Computed values

According to DFT (r2SCAN), the Σ7 (21-30)[0001] symmetric tilt grain boundary in AlB2-type TiB2 has a shortest boron-boron distance of 1.66 Å, a d_min(B-Ti) of 2.19 Å and a shortest titanium-titanium distance of 2.68 Å.
According to rev-vdW-DF2, MoB-type tungsten monoboride has a closest B–B separation of 1.890 Å, a shortest B-W interatomic distance of 2.323 Å and a closest W–W separation of 2.853 Å.
According to rev-vdW-DF2, B1 Pt2 [P63/mmc] has a closest B–B separation of 2.932 Å, a shortest B-Pt interatomic distance of 2.193 Å and a closest Pt–Pt separation of 2.788 Å.